| Compound | Symmetry | System | Method | Remark | Result | experimental value |
|---|---|---|---|---|---|---|
| I2 Pb1 | P4$_{2}$/mnm | (001) face, 4.7 Å film | DFT-PBEsol | - | mean distance to the nearest neighbour 2.956 Å; distance between the film's outermost nuclei 2.721 Å; shortest distance between two atoms 2.956 Å | - |
| Si4 V1 Zr1 | F222 | - | PET-OMAD-S (machine-learned potential) | - | volume 14 Å³ per atom | - |
| wurtzite MgTe | P63mc | P substituting for Te, under -0.75% of biaxial strain in the (0001) plane, 12.5% P | WC | doubtful: the moment doesn't fit the electron count, so bands are partly filled on this k-mesh | net spin moment of the cell 0.570 μB; largest spin moment on one atom 0.196 μB | - |
| Al1 Cu1 I4 | C2/m | two-dimensional structure, 1 layer | PBE+D3(BJ) | - | ionization energy 4.7 eV | - |
| alpha-Ga$_{2}$O$_{3}$ | - | (10$\bar{1}$1) face, 4.2 Å film | DFT-PBE | - | calculated band gap 2.2 eV | bulk Ga2O3 (α, corundum, R-3c): band gap 5.1 eV |
| S7 Se1 Sn4 | R3m | As$_{S}$ (site 2 of 3), 14.3% As | DFT-PBE | doubtful | net spin moment of the cell 0.000 μB; largest spin moment on one atom 0.000 μB | - |
| As1 Ga3 N1 P1 | Cm | (010) face, 5.5 Å film | DFT-PBEsol | - | electron affinity 4.7 eV | - |
| Mo2 S6 W1 | - | two-dimensional structure | hybrid DFT (HSE06) | - | electron affinity 4.0 eV | - |
| β-MgCl2 | P-3m1 | sheet, 1 layer | HSE06@PBE | - | calculated band gap 7.4 eV | bulk MgCl2 (R-3m): band gap 9.2 eV |
| Ba1 O6 Sr1 Ti2 | Fm$\bar{3}$m | - | DFT-PBE | - | calculated band gap 1.9 eV | Ba0.5Sr0.5TiO3 (alloy, Pm-3m): optical gap 3.96 eV (film) |
| Cd1 Se1 | Cmc2$_{1}$ | under -0.8% of biaxial strain in the (11-20) plane | HSE03 | - | calculated widest gap near the Fermi level 1.443 eV; calculated gap between filled and empty levels 1.443 eV | unstrained Cd1 Se1 (P63mc): band gap 1.74 eV (300 K) |
| face-centered cubic Pt | - | (110) face, 5.6 Å film | DFT-PBE | - | mean distance to the nearest neighbour 2.691 Å; distance between the film's outermost nuclei 3.972 Å; shortest distance between two atoms 2.691 Å | - |
| VAsBr | P3m1 | sheet, 2 layers | PBE+D2 | - | density of states within about 0.2 eV of the Fermi level 0.831 states/eV per atom; spin polarisation near the Fermi level 17.59 %; largest spin moment on one atom 0.621 μB | - |
| Ag1 Al1 Cl4 | C2/m | two-dimensional structure, 2 layers | PBE+D3(BJ) | - | hole mass (harmonic mean over directions) 2.304 m_e | - |
| Cd1 Se2 Zn1 | P3m1 | (11$\bar{2}$0) face, 6.2 Å film | DFT (r2SCAN) | - | ionization energy 6.1 eV | - |
| M-type LuTaO$_{4}$ | C2/c | (010) face, 16.3 Å film | DFT-PBE | - | surface energy 1.3 J/m² | - |
| Ge2 Hf1 Si2 V1 | F222 | - | DFT-PBEsol | - | lattice constant a 4.894 Å; lattice constant b 8.439 Å; lattice constant c 8.709 Å; density 7.958 g/cm³; mean distance to the nearest neighbour 2.581 Å; mean distance from V to its 10 nearest neighbours 2.735 Å | - |
| La2 O3 | C2/m | N$_{O}$ (4-fold site), under -2.4% of biaxial strain in the (10-10) plane, 1 in 24 | WC | - | calculated widest gap near the Fermi level 2.822 eV; calculated gap between filled and empty levels 0.333 eV | undoped La2 O3 (P-3m1): band gap 5.5 eV |
| Pt1 S2 | P$\bar{3}$m1 | two-dimensional structure, 2 layers | DFT-PBEsol | - | electron effective mass 0.38 electron masses | - |
| Cu1 Ni1 Sb2 | P$\bar{3}$m1 | (10$\bar{1}$0) face, 3.5 Å film | AM05 | - | density of states within about 0.2 eV of the Fermi level 0.529 states/eV per atom | - |
| Cu1 Ni1 Ti1 | I4mm | (110) face, 11.1 Å film | DFT-PBEsol | doubtful: it includes the strain energy of another functional's geometry | surface energy 2.0 J/m² | - |
| Cr1 Hf1 O6 Sr2 | Fm$\bar{3}$m | Sb$_{Cr}$, 1 in 4 | DFT (r2SCAN) | - | lattice constant a 7.978 Å; mean distance from the doped site to its 6 nearest neighbours 1.945 Å; change in volume per atom 2.338 % | - |
| Al2 Ba1 Nb2 O12 Sr3 | I4mm | - | DFT-PBEsol | doubtful | electron effective mass 0.40 electron masses | - |
| MgZn2O3 | P63mc | neutral Mg vacancy, 48-atom cell, from the pure elements | DFT (r2SCAN) | - | formation energy 8.8 eV | - |